DFT results

ordered Ta0.5Nb1.5CAs (P3m1, #156) by PET-OMat-S (machine-learned potential) => C44 158.6 GPa, Poisson's ratio νH in the Hill approximation 0.241, longitudinal sound speed in the polycrystalline material 6.413 km s⁻¹, aggregate shear-wave velocity VS 3.747 km s⁻¹, Debye temperature (elastic) 506.8 K